{"formula": "Heusler ZrNi2Ga", "sg": "Fm-3m", "xc": "DFT (r2SCAN)", "lattice constant a [Å]": 6.063, "density [g/cm³]": 8.296, "mean distance to the nearest neighbour [Å]": 2.625, "shortest distance between two atoms [Å]": 2.625, "measured": "a = 6.098 Å (L2_1 Heusler, polycrystal, 300 K, powder XRD Rietveld)"}
{"formula": "tantalum(IV) sulfide", "sg": "R-3m, #166", "case": "Br incorporated on the S sublattice (site 2 of 2), 1 out of 16", "xc": "r2SCAN+D3(BJ)", "lattice constant a [Å]": 3.394, "lattice constant c [Å]": 36.09, "mean distance from the doped site to its 3 nearest neighbours [Å]": 2.740, "change in volume per atom [%]": 2.036}
{"formula": "Ge18S18AsSe17", "case": "sheet", "xc": "DFT (r2SCAN)", "lattice constant a [Å]": 20.93, "lattice constant b [Å]": 22.10, "height between the outermost atoms [Å]": 3.410}
{"formula": "ZrSn4S2Se8", "sg": "P3m1, #156", "xc": "r2SCAN+D3(BJ)", "lattice constant a [Å]": 3.789, "lattice constant c [Å]": 30.81}
{"formula": "Ta3Nb5N8", "sg": "P-6m2", "case": "C substituting for N (site 1 of 4), 4.17% C", "xc": "DFT (r2SCAN)", "lattice constant a [Å]": 2.968, "lattice constant c [Å]": 22.33, "mean distance from the doped site to its 6 nearest neighbours [Å]": 2.197, "change in volume per atom [%]": 0.138}
{"formula": "Pd3Cu2In", "sg": "C2/m, #12", "xc": "DFT (r2SCAN)", "lattice constant a [Å]": 4.158, "lattice constant b [Å]": 12.47, "lattice constant c [Å]": 6.735}
{"formula": "Ba3SrNb2O9", "sg": "P-3m1, #164", "case": "Hf incorporated on the Nb sublattice, 1 out of 4", "xc": "DFT (r2SCAN)", "lattice constant a [Å]": 5.974, "lattice constant c [Å]": 7.684, "mean distance from the doped site to its 3 nearest neighbours [Å]": 2.035, "change in volume per atom [%]": 1.034}
{"formula": "HfWSi2C4", "sg": "P3m1, #156", "xc": "DFT (r2SCAN)", "lattice constant a [Å]": 3.207, "lattice constant c [Å]": 11.02, "density [g/cm³]": 7.891, "mean distance to the nearest neighbour [Å]": 1.952, "shortest distance between two atoms [Å]": 1.926}
{"formula": "ZrBi", "sg": "P4/nmm, #129", "xc": "DFT (r2SCAN)", "lattice constant a [Å]": 4.002, "lattice constant c [Å]": 6.460, "density [g/cm³]": 9.636, "mean distance to the nearest neighbour [Å]": 3.018, "shortest distance between two atoms [Å]": 3.018}
{"formula": "praseodymium oxysulphide", "sg": "P-3m1, #164", "xc": "DFT-PBEsol", "lattice constant a [Å]": 3.882, "lattice constant c [Å]": 6.678, "density [g/cm³]": 6.591, "mean distance to the nearest neighbour [Å]": 2.440, "shortest distance between two atoms [Å]": 2.322, "measured": "a = 3.974, c = 6.825 Å (hexagonal), density 6.16 g/cm³ (hexagonal)"}
{"formula": "In5Al3Sb8", "sg": "Cm", "xc": "DFT-PBEsol", "lattice constant a [Å]": 7.820, "lattice constant b [Å]": 4.515, "lattice constant c [Å]": 29.57}
{"formula": "rhombohedral potassium niobium oxide", "xc": "hybrid DFT (HSE06)", "lattice constant a [Å]": 5.666, "lattice constant c [Å]": 6.972}
{"formula": "tetradymite-type Bi2Te2Se", "sg": "R-3m, #166", "case": "Na incorporated on the Bi sublattice, 1 out of 14", "xc": "r2SCAN+rVV10", "lattice constant a [Å]": 4.289, "lattice constant c [Å]": 30.41, "mean distance from the doped site to its 6 nearest neighbours [Å]": 3.087, "change in volume per atom [%]": -2.081}
{"formula": "Ti2VSn", "case": "film with its surfaces parallel to the (110) planes, thickness ≈ 12 Å, indices referred to the ordered cell", "xc": "DFT-PBEsol", "lattice constant a [Å]": 4.662, "lattice constant b [Å]": 6.061, "mean distance to the nearest neighbour [Å]": 2.672, "height between the outermost atoms [Å]": 10.03}
{"formula": "Al4Zr2C5", "sg": "C2/m, #12", "xc": "DFT (r2SCAN)", "lattice constant a [Å]": 5.790, "lattice constant b [Å]": 3.343, "lattice constant c [Å]": 13.81}
{"formula": "Ge8SiC", "sg": "Imm2, #44", "xc": "DFT (r2SCAN)", "lattice constant a [Å]": 3.839, "lattice constant b [Å]": 3.841, "lattice constant c [Å]": 27.29}
{"formula": "SrMnIrP2", "sg": "I-4m2, #119", "xc": "DFT-PBEsol", "lattice constant a [Å]": 3.937, "lattice constant c [Å]": 11.17, "density [g/cm³]": 7.607, "mean distance to the nearest neighbour [Å]": 2.473, "shortest distance between two atoms [Å]": 2.283}
{"formula": "carbon", "sg": "Fd-3m, #227", "case": "substitutional Se dopant, 1 out of 54", "xc": "DFT (r2SCAN)", "lattice constant a [Å]": 3.615, "mean distance from the doped site to its 4 nearest neighbours [Å]": 1.831, "change in volume per atom [%]": 4.390}
{"formula": "Sc4RhNi2", "sg": "R-3m, #166", "xc": "DFT (r2SCAN)", "lattice constant a [Å]": 4.450, "lattice constant c [Å]": 21.79}
{"formula": "ordered Ta0.25Nb1.75C", "sg": "Cm, #8", "case": "middle pair", "xc": "DFT (r2SCAN)", "lattice constant a [Å]": 9.943, "lattice constant b [Å]": 6.183, "lattice constant c [Å]": 10.96, "shortest distance between the two Ta atoms [Å]": 4.435}
{"formula": "BaGe7P12", "sg": "R-3, #148", "case": "Al incorporated on the Ge sublattice (6-fold site), 1 out of 14", "xc": "DFT (r2SCAN)", "lattice constant a [Å]": 12.73, "lattice constant c [Å]": 9.329, "mean distance from the doped site to its 6 nearest neighbours [Å]": 2.546, "change in volume per atom [%]": -0.031}
{"formula": "V2GaC MAX phase", "case": "Fe incorporated on the vanadium sublattice, doped with 6.25% iron", "xc": "DFT (r2SCAN)", "lattice constant a [Å]": 2.920, "lattice constant c [Å]": 12.74, "mean distance from the doped site to its 3 nearest neighbours [Å]": 2.024, "change in volume per atom [%]": -0.210}
{"formula": "Zr4BN2", "sg": "Cmcm, #63", "case": "C incorporated on the N sublattice, 1 out of 12", "xc": "DFT (r2SCAN)", "lattice constant a [Å]": 3.327, "lattice constant b [Å]": 10.76, "lattice constant c [Å]": 11.20, "mean distance from the doped site to its 6 nearest neighbours [Å]": 2.295, "change in volume per atom [%]": 0.411}
{"formula": "BaFeNiP2", "sg": "C2, #5", "xc": "DFT (r2SCAN)", "lattice constant a [Å]": 5.489, "lattice constant b [Å]": 12.36, "lattice constant c [Å]": 3.882}
{"formula": "Ti4Fe2As3", "case": "(010) film, about 11 Å thick ({10-10} on the underlying hexagonal axes)", "xc": "DFT-PBEsol", "lattice constant a [Å]": 3.456, "lattice constant b [Å]": 6.574, "mean distance to the nearest neighbour [Å]": 2.470, "height between the outermost atoms [Å]": 9.826}
{"formula": "Hf2ZrSn2Se10", "sg": "P-3m1", "xc": "r2SCAN+D3(BJ)", "lattice constant a [Å]": 3.788, "lattice constant c [Å]": 31.08}
{"formula": "Y3Rh3In2", "sg": "P6_3/mcm, #193", "xc": "DFT (r2SCAN)", "lattice constant a [Å]": 8.160, "lattice constant c [Å]": 5.884}
{"formula": "rubidium copper trifluoride", "sg": "Cmmm, #65", "case": "Na incorporated on the Rb sublattice, 1 out of 6", "xc": "DFT (r2SCAN)", "lattice constant a [Å]": 8.248, "lattice constant b [Å]": 8.246, "lattice constant c [Å]": 3.965, "mean distance from the doped site to its 12 nearest neighbours [Å]": 2.816, "change in volume per atom [%]": -3.446}
{"formula": "ordered Cs0.5Na0.5MgSb", "sg": "P4mm, #99", "case": "Sn incorporated on the Sb sublattice (site 2 of 2), 1 out of 8", "xc": "DFT (r2SCAN)", "lattice constant a [Å]": 4.717, "lattice constant c [Å]": 9.373, "mean distance from the doped site to its 4 nearest neighbours [Å]": 2.915, "change in volume per atom [%]": 0.183}
{"formula": "TiAl7", "sg": "P2/m, #10", "case": "Zr incorporated on the Ti sublattice, 1 out of 4", "xc": "DFT (r2SCAN)", "lattice constant a [Å]": 4.956, "lattice constant b [Å]": 2.876, "lattice constant c [Å]": 9.237, "mean distance from the doped site to its 12 nearest neighbours [Å]": 2.892, "change in volume per atom [%]": 1.567}
{"formula": "Sn3Ge4", "sg": "C2/m, #12", "xc": "DFT (r2SCAN)", "lattice constant a [Å]": 14.21, "lattice constant b [Å]": 4.288, "lattice constant c [Å]": 12.88, "density [g/cm³]": 5.501, "mean distance to the nearest neighbour [Å]": 2.576, "β of the conventional cell [°]": 95.85}
{"formula": "Sr2Cu3InGe4", "sg": "P-4m2, #115", "case": "Ga incorporated on the In sublattice, 1 out of 4", "xc": "DFT (r2SCAN)", "lattice constant a [Å]": 4.265, "lattice constant c [Å]": 10.73, "mean distance from the doped site to its 8 nearest neighbours [Å]": 2.787, "change in volume per atom [%]": -1.112}